Simulation summary

compound  space group  theory  shear modulus [GPa]  modulus of elasticity in tension [GPa]
MgZr3O  Cmcm  r²SCAN  68  168
YCoSn  Pnma  r²SCAN  51  126
CrTi2Se4  C2/m  r²SCAN  41  102
Ho5PS4  I4/m  r²SCAN  57  144